Calculated properties

Li4IrO5(110) (space group #87), 9.4 Å thick layer; r2SCAN-L; density of states within about 0.2 eV of the Fermi level 0.580 states/eV per atom
FrLuSe2, thin (11-20)-oriented layer, ≈8-Å-thick layer with the outermost Fr substituted by Tl, indices in the ordered crystal's lattice basis; DFT-PBEsol; electron affinity 3.6 eV
V4InAlC2 (space group #187), neutral Al-on-vanadium antisite defect (site 2 of 2), simulation box of 32 atoms; r2SCAN+SOC; density of states within about 0.4 eV of the Fermi level 0.558 states/eV per atom
Ca2ScPd4Ge3 (space group #115), neutral N interstitial defect, simulation box of 30 atoms; DFT-PBEsol; density of states within about 0.4 eV of the Fermi level 0.542 states/eV per atom
InGaTe3(001) (space group #14), 22.1 Å thick layer; DFT-r2SCAN; calculated band gap 1.0 eV
UPdIn(10-10) (space group #189), 6.2 Å thick layer; DFT-r2SCAN (remark: doubtful: it includes the strain energy of another functional's geometry); surface energy 1.3 J/m²
Y3PdIn2Al3(10-10) (space group #189), 12.3 Å thick layer; DFT (LDA) (remark: doubtful: it includes the strain energy of another functional's geometry); surface energy 1.5 J/m²
BaZnIn3 (space group #107), neutral B interstitial defect, 25-atom supercell, referenced to the pure elements; DFT-PBEsol; formation energy 2.7 eV
L10 CoNi(110), 6.9 Å thick layer; PBEsol+DMFT; largest lasting moment of a d shell in the paramagnet 1.640 μB; largest instantaneous moment of a d shell 1.875 μB
PtNi4Cu4(100) (space group #139), 3.8 Å thick layer; DFT-r2SCAN; net magnetic moment 0.5 μB per atom
SrAgAuSiTe3Se (space group #1); SG4; calculated band gap 0.3 eV
PdAu8Zn6 (space group #148); DFT-PBEsol (remark: doubtful); density of states within about 0.4 eV of the Fermi level 0.292 states/eV per atom